MgAu5Al (P4/mmm, tetragonal) was studied in r2SCAN+SOC, where its computed VBM–CBM gap equals 0.00 eV.
Nb2RuN (P-6m2) was studied in HSEsol, where its average DOS within approximately ±0.2 eV of the Fermi level equals 0.784 states/eV per atom and its average band velocity magnitude at EF equals 3.291 10⁵ m/s.